DFT results

amorphous InGaZnO₄ with a low mass density of 5.24 g cm⁻³, O atom (bonded to 2 Ga and 1 Zn at 1.82 to 2.01 Å), defect-free, quenched sample 6 by r²SCAN (remark: such values missed their lab check; a learned potential made the glass) -> NQCC C_Q for ¹⁷O 4.25 MHz, electric field gradient asymmetry parameter 0.42